crystal & space group & system & method & result \\
\hline
Ga2Al8P4Sb5As & C2 & -1% biaxial strain in the (001) plane & CHGNet 0.3.0 (machine-learned potential) & strain-induced change in total energy 0.561 meV/atom; avg. in-plane stress (+ = tension) -0.350 GPa \\
F4 Tl2 V1 & I4/mmm & (110) biaxial strain, ε = -3% & PET-OMat-S (machine-learned potential) & strain-induced change in total energy 6.579 meV/atom; avg. in-plane stress (+ = tension) -2.035 GPa \\
barium titanate & Amm2 & under +4.5% shear between [010] and [100] & vdW-DF-C09 & strain-induced change in total energy 10.49 meV/atom; τ 5.831 GPa \\
Ag2 Sb1 Se4 Sn1 & P2/m & (001)-plane biaxial strain: -3.6%, cell clamped out of plane & PET-MAD-S 1.6 (machine-learned potential) & strain-induced change in total energy 27.07 meV/atom; avg. in-plane stress (+ = tension) -5.537 GPa \\
Fe2 Ni2 Pt3 & Cm & (010) biaxial strain, ε = -3% & PET-OMat-S (machine-learned potential) & strain-induced change in total energy 25.91 meV/atom; avg. in-plane stress (+ = tension) -9.997 GPa \\
Cd1 P4 Se1 Tl4 & R3m & under uniaxial strain of +3.6% in the [1-100] direction & BEEF-vdW & strain-induced change in total energy 6.268 meV/atom; uniaxial stress σ (positive in tension) 1.932 GPa \\
Ca1 Nb2 S6 & C2/m & under uniaxial strain of -2% in the [100] direction & r2SCAN & strain-induced change in total energy 1.502 meV/atom; uniaxial stress σ (positive in tension) -0.899 GPa \\
Al3N2As & I-4m2 & +0.75% biaxial strain in the (001) plane & PET-OMAD-S (machine-learned potential) & strain-induced change in total energy 0.673 meV/atom; avg. in-plane stress (+ = tension) 1.052 GPa \\
Mg1 Se4 Sn2 Sr1 & Cmmm & (100) biaxial strain, ε = -1.5% & PET-OMAD-S (machine-learned potential) & strain-induced change in total energy 3.309 meV/atom; avg. in-plane stress (+ = tension) -1.425 GPa \\
Zr3HfO8 & Pmm2 & +1.5% shear strain between [100] and [010] & PBEsol & strain-induced change in total energy 1.350 meV/atom; τ 2.613 GPa \\
Co1 Ni7 & Fm-3m & (001) biaxial strain, ε = -1.5% & MACE-MPA-0 (machine-learned potential) & strain-induced change in total energy 4.507 meV/atom; avg. in-plane stress (+ = tension) -4.580 GPa \\
SBN50 & P2/m & (100)-plane biaxial strain: +2.4%, cell clamped out of plane & PBEsol & strain-induced change in total energy 13.31 meV/atom; avg. in-plane stress (+ = tension) 6.472 GPa \\